Computed values

chromium cobalt copper nitride CrCo2CuN (space group P4/mmm), on the lattice of CrCo2PdN
functional: DFT-r2SCAN
net magnetic moment μ: 1.18 μ_B/atom

TiScGeN (space group P-3m1)
functional: DFT (LDA)
remark: doubtful: it includes the strain energy of another functional's geometry
enthalpy of formation: -1.51 eV atom⁻¹

C8H8O2Te2 (space group P-1), -1% biaxial strain in the (001) plane
functional: r²SCAN+D3(BJ)-ATM
atomic volume: 11.5 Å³/atom

Mn-Fe-Pd-Ni compound MnFe3Pd3Ni (space group Pmm2)
functional: DFT-PBEsol
atomic volume: 12.8 Å³/atom

C16H22N2O4S (space group P1), at 4 GPa
functional: rVV10
first-shell H bond distance (max.): 1.098 Å
(V − V_0)/V_0: -15.65 %

Cu-Mo compound Cu3Mo13 (space group Amm2), +0.75% shear strain between [100] and [001]
functional: DFT-HSE06
DOS within ~0.4 eV of E_F: 0.584 states/eV per atom

Ti-Fe-Ga compound TiFe2Ga (space group Fm-3m)
functional: DFT-PBEsol
DOS within ~0.2 eV of E_F: 0.882 states/eV per atom
avg. Fermi velocity v_F: 1.973 10⁵ m/s
spin polarisation of the electronic states near the Fermi level: -78.33 %
largest local magnetic moment (spin contribution): 0.564 Bohr magnetons

Co-Ni compound Co5Ni3 (space group Cmmm)
functional: DFT-PBEsol
enthalpy of formation: 0.01 eV atom⁻¹

barium hafnium tantalum oxide Ba2HfTaO6 (space group P4/mmm)
functional: DFT-HSE06
calculated band gap: 0.00 eV

Li2SOH2 (space group P1), P1 order with 58% unlike pairs
functional: DFT-HSE06
calculated band gap: 4.85 eV

Na5HF4 (space group C2/m)
functional: DFT-HSE06
minimum first-shell distance around Na: 2.314 Å
first-shell Na bond distance (max.): 2.358 Å

lutetium bismuth aluminum oxide LuBiAl2O6 (space group P4/mmm)
functional: DFT-r2SCAN
enthalpy of formation: -2.79 eV atom⁻¹

Ag-Ni-Au-In compound AgNi3Au3In3 (space group P3m1)
functional: SevenNet-l3i5 (machine-learned potential)
B_0: 98 GPa

scheelite-type VYO4 (space group I4_1/a)
functional: r²SCAN0
calculated direct band gap: 5.544 eV
experiment: VYO4 (I41/amd): band gap = 3.8 eV

Ni-Cu-Al compound NiCuAl (space group Imma), at 1.5 GPa
functional: DFT (LDA)
atomic volume: 11.8 Å³/atom

Ta-Co-Pd compound TaCo2Pd (space group Pmmn)
functional: DFT-r2SCAN
atomic volume: 13.3 Å³/atom